{"formula": "Ca2 Ge3 Li1", "sg": "No. 58", "xc": "r2SCAN", "interband ε2 at 3 eV": 13, "interband ε2 at 5 eV": 8.1}
{"formula": "Ba2 Np1 S6 Sc1", "sg": "No. 14", "xc": "r2SCAN+rVV10", "energy above hull (E_hull) [meV atom⁻¹]": 41, "atomisation energy per atom [eV atom⁻¹]": 5.32, "calculated density [g/cm³]": 4.85, "formation energy with SOC [eV atom⁻¹]": -2.126}
{"formula": "Ta1 Te2", "sg": "No. 42", "xc": "HSE06", "calculated minimum vertical gap between the valence and conduction bands [eV]": 0.28}
{"formula": "Ga6 Sn1 Zn1", "sg": "No. 123", "xc": "r2SCAN", "bare intraband plasma frequency ħω_p [eV]": 10.71, "lowest principal unscreened plasma frequency [eV]": 10.55, "lowest plasmon energy [eV]": 13.62, "localised surface plasmon Q factor (−ε1/ε2) for 633 nm light": 2.8, "total solar absorptance of an opaque surface [%]": 8, "daylight transmittance of a 10 nm film [%]": 9}
{"formula": "Tl2PbThSe4", "sg": "P2/m", "xc": "HSE06", "calculated Eg [eV]": 1.6}
{"formula": "Ag5 F12 Rh2", "sg": "No. 12", "xc": "r2SCAN", "11 component of the elastic stiffness tensor in Voigt notation [GPa]": 103, "12 component of the elastic stiffness tensor in Voigt notation [GPa]": 57.3, "13 component of the elastic stiffness tensor in Voigt notation [GPa]": 45.5, "22 component of the elastic stiffness tensor in Voigt notation [GPa]": 126, "23 component of the elastic stiffness tensor in Voigt notation [GPa]": 43.2, "33 component of the elastic stiffness tensor in Voigt notation [GPa]": 57.8}
{"formula": "Nb3 O24 P6 W1", "sg": "No. 146", "xc": "r2SCAN+U", "W atomic magnetic moment μ(W) [μ_B]": 1.48}
{"formula": "Mn9 Sc1 W2", "sg": "No. 5", "xc": "r2SCAN", "calculated band gap including spin-orbit coupling [eV]": 0.00}
{"formula": "Cl2 F2 Ga1 Na1", "sg": "No. 63", "xc": "r2SCAN", "VB1–VB2 splitting [eV]": 0.10}
{"formula": "Eu2 O7 Rh1 Sb1", "sg": "No. 74", "xc": "r2SCAN", "EFG tensor eigenvalue Vzz for Rh [×10²¹ V/m²]": 6.17, "electric field gradient asymmetry η at the rhodium nucleus": 0.26, "EFG tensor eigenvalue Vzz for Sb [×10²¹ V/m²]": 10.1, "electric field gradient asymmetry η at the antimony nucleus": 0.36, "magnitude of e²qQ/h at the Sb site [MHz]": 132, "highest nuclear quadrupole resonance frequency of antimony [MHz]": 38.8}
{"formula": "Hf1 N2 Sc1", "sg": "No. 166", "xc": "r2SCAN", "interband ε2 at 0.5 eV": 1.7, "interband ε2 at 0.75 eV": 1.1, "interband ε2 at 1 eV": 0.94, "interband ε2 at 1.25 eV": 0.61, "interband ε2 at 1.5 eV": 0.39, "interband ε2 at 2 eV": 0.18}
{"formula": "Al1 La3 Ru3", "sg": "No. 63", "xc": "r2SCAN", "DOS at EF [per eV per atom]": 0.60}